DFT results

B3LYP-D4/C-PCM with no outer waters run on [Zn(H2PO4)(H2O)5]⁺ cation in water, octahedral, singlet, ligand bound by 1 phosphoryl O, protonated at phosphoryl O ×2; ligand, in any protonation state: phosphate finished: bond length from Zn to the ligand's phosphoryl O = 2.057 Å, shortest bond length from Zn to water = 2.135 Å, longest bond length from Zn to water = 2.167 Å